Simulation summary

Zn₂Pt₃V (P4/mmm, No. 123) was studied in MACE-MPA-0 (machine-learned potential) (remark: without LO-TO splitting), where its top zone-centre optical mode equals 233 cm⁻¹.
Within GGA-PBEsol, Pb substituting for Mg in Mg2PdAu6 (C2/m) (1 in 8) is found to have a DOS near EF (about ±0.4 eV) of 0.291 states/eV per atom.
Within DFT-LDA, GaCuSrN (100) (P4/nmm, No. 129) (t_film = 15.0 Å) is found to have a DOS near EF (about ±0.2 eV) of 0.332 states/eV per atom.
Within DFT-LDA, a neutral V_S center (site 8 of 8) in Mo₂WZrS₈ (P3m1, No. 156) (calculated in a cell of 36 atoms) is found to have a DOS near EF (about ±0.4 eV) of 0.209 states/eV per atom.
Within r2SCAN+D3(BJ)-ATM, In₆Pd₄Sr (I-42m, No. 121) is found to have a calculated band gap of 0.00 eV.
A neutral V_Zr center (8-fold site) in Zr₅Ge₃O (P6₃/mcm, No. 193) (calculated in a cell of 36 atoms) was studied in r²SCAN, where its DOS near EF (about ±0.4 eV) equals 0.474 states/eV per atom.
S substituting for Se (site 2 of 2) in Y4InSe3 (I4/mmm) (1 in 15) was studied in r2SCAN+SOC (remark: doubtful: it includes the strain energy of another functional's geometry), where its substitution energy equals -0.31 eV.
A thin (100)-oriented layer of GaInYN₃ (~11 Å thick, indexed on the ordered crystal's axes, outermost N replaced by Sb) was studied in DFT-LDA, where its E_vac − E_CBM equals 4.20 eV.
A neutral Nᵢ center in GaAu₅Sc₆ (C2/m, No. 12) (36-site supercell, all Δμ = 0 relative to the elemental phases) was studied in GGA-PBEsol, where its formation energy equals -1.59 eV.
Within GGA-PBEsol, MoAgLiO₄ (100) (I-4, No. 82) (t_film = 7.6 Å) is found to have a surface formation energy of 0.27 J m-2.
RhZr₂Mg (P4mm, No. 99) was studied in r²SCAN, where its length of lattice vector a equals 3.249 Å, its c equals 7.444 Å, its density ρ equals 6.544 g/cm^3, its average nearest-neighbor distance equals 2.851 Å and its shortest interatomic contact equals 2.751 Å.
SnGe2Si2C (Cm) was studied in PET-OMAD-S (machine-learned potential), where its mean atomic volume equals 18.8 Å³/atom.